DFT results

the RPA on a reaction (on r²SCAN's orbitals, with some energies from r²SCAN) gives H6IrNaY [F-43m] (remark: from its rivals) an average H2 desorption energy for complete release (RPA) of 0.83 eV per molecule.